Computed values

Crystal & Theory & Remark & Standard deviation over samples of the activation energy of the defect's diffusivity (charge +1, 100 to 400 °C) [eV] \\
\hline
H interstitial in 3:1:2 (In:Ga:Zn) amorphous In-Ga-Zn oxide & r²SCAN + transition-state theory & a learned potential made the glass; the activation energy is too high, to judge by measurements & 0.17 \\